Calculated properties

Q: What does PBE give for the (100) surface of rutile vanadium dioxide (4.6 Å thick film)?
A: The work function is 5.54 eV.
In experiments on VO2 (P21/c), the work function is 4.81 eV.

Q: What does RPBE give for the (110) surface of lead dichloride (Fm-3m) (7.3 Å thick film) (remark: doubtful: it includes the strain energy of another functional's geometry)?
A: The E_surf is 0.08 J/m².